Computed values

compound; symmetry; system; method; remark; substitution energy [eV]
Sc₃PdAg₃O₈; C2/m; Hg on the Ag site (Hg_Ag) (site 2 of 2), 1/6 substitution; DFT-HSE06; -; 0.60
BaCa₂Mg; C2/m; La on the Ba site (La_Ba), 1/8 substitution; DFT-r2SCAN; -; -0.10
YSc₄InN₆; P3m1; Cd on the Sc site (Cd_Sc) (site 3 of 4), 1/12 substitution; DFT-r2SCAN; -; 6.34
Ta₂RuSi₂; C2/m; Cu on the Ru site (Cu_Ru), 1/6 substitution; PET-OMat-S+D3(BJ) (machine-learned potential); -; 1.89
Z-phase NbCrN; -; Co on the Cr site (Co_Cr), 1/8 substitution; DFT-r2SCAN; doubtful; 0.15
Sr₂Ir₃AgSn₄; P4̄m2; Cd on the Ag site (Cd_Ag), 1/4 substitution; r2SCAN+SOC; doubtful: it includes the strain energy of another functional's geometry; 0.19
hexagonal WN; P6̄m2; La on the W site (La_W), 1/18 substitution; r2SCAN+SOC; doubtful: it includes the strain energy of another functional's geometry; -1.33
LaIrPdSb₂; Cmme; P on the Sb site (P_Sb) (4-fold site), 1/12 substitution; mBEEF; doubtful: it includes the strain energy of another functional's geometry; -0.21